Calculated properties

LiMnSnO4 (space group Pmc2_1), in the ferromagnetic phase by PW91 => net magnetic moment μ 0.57 μB/atom
chromic arsenate (space group Cmcm) by GGA-PBE (remark: not the ground state) => net magnetic moment μ 0.50 μB/atom
CrGaBr6, 2D sheet by DFT-LDA => net magnetic moment μ 0.38 μB/atom
manganous bromide (space group C2/m), biaxially strained by +1.6% in the (001) plane by HSEsol => net magnetic moment μ 0.00 μB/atom
Ru3NiSi3 (space group Pnma) by GGA-PBE => net magnetic moment μ 0.00 μB/atom
KTiH3 (space group Pm-3m), in the KVH3 lattice by LDA (VWN) => net magnetic moment μ 0.00 μB/atom
CrVO4-type PVO4 (space group Cmcm), spins ferromagnetic by LAK => net magnetic moment μ 0.33 μB/atom
NiFe (space group P-6m2) by r²SCAN => net magnetic moment μ 1.69 μB/atom; vs experiment: Fe0.5Ni0.5 (alloy, Fm-3m): saturation moment per atom = 1.56 μB (single crystal, 300 K, disordered, volume magnetization)
MnSb2F12 (space group P-1) by rev-vdW-DF2 => net magnetic moment μ 0.33 μB/atom
ErAuSn (space group F-43m) by GGA-PBE => net magnetic moment μ 0.89 μB/atom
M'-type dysprosium orthotantalate by HSE03 => net magnetic moment μ 0.83 μB/atom
cobalt metal (space group Fm-3m), spins antiparallel between neighbouring (001) planes by r²SCAN => net magnetic moment μ 0.00 μB/atom; vs experiment: Co (fcc, Fm-3m): saturation moment per atom = 1.8 μB